{"formula": "reaction Rh(acac)(cod)* → Rh(cyclo[CH2CH2CHCHCH2CHCHCH])(acac)* + H* on Rh(111) precovered with 11.4 Al per nm²", "case": "1.57 nm² cell, acac: acetylacetonate, cod: 1,5-cyclooctadiene", "xc": "rev-vdW-DF2", "remark": "the layer has a lower arrangement that the search missed; the search may have missed a lower arrangement of the layer", "C–H distance in the transition state, breaking bond [angstrom]": 1.92, "magnitude of the imaginary vibrational wavenumber at the saddle point, slab kept rigid [cm⁻¹]": 595, "net charge on the adsorbate at the saddle point (Bader partitioning) [e]": -4.75, "zero-point energy correction to the forward activation energy [eV]": -0.27}
{"formula": "HCHO* → HCO* + H*, Ru(0001), 3.1 Me-amd nm⁻² precoverage", "case": "1.59 nm² cell, Me-amd: N,N'-dimethylacetamidinate", "xc": "rev-vdW-DF2", "C–H distance in the transition state, breaking bond [angstrom]": 1.59, "magnitude of the imaginary vibrational wavenumber at the saddle point, slab kept rigid [cm⁻¹]": 629, "net charge on the adsorbate at the saddle point (Bader partitioning) [e]": -0.70, "zero-point energy correction to the forward activation energy [eV]": -0.07}